Calculated properties

Compound & Space group & Functional & Electronic dielectric permittivity ε$_{el}$ (r2SCAN meta-GGA) \\
\hline
HgAgS & C2/m & DFT (r2SCAN) & 8.29 \\
cubic ZrSrO$_3$ & - & DFT (r2SCAN) & 4.20 \\